Calculations on a neutral interstitial B atom (B_i) in Ni2Th (Fd-3m) (24-atom cell) with r²SCAN+rVV10 yield a density of electronic states g(E) within roughly 0.4 eV on either side of the Fermi level of 0.878 states/eV per atom.

With r2SCAN, we obtain for Sn2NaAs2 (R-3m) a density of electronic states g(E) within roughly 0.4 eV on either side of the Fermi level of 0.258 states/eV per atom.

Calculations on Ti-site Sn (Sn_Ti) in TaTiSr2O6 (P4/mmm) (1 in 4) with PBE yield a density of electronic states g(E) within roughly 0.4 eV on either side of the Fermi level of 0.229 states/eV per atom.

With PBEsol, we obtain for N-site O (O_N) in hexagonal antiperovskite Ba3NaN (1 in 6) (remark: doubtful: the average over energy may be far from the value at the Fermi level itself, and can even change the other way) a density of electronic states g(E) within roughly 0.4 eV on either side of the Fermi level of 0.822 states/eV per atom.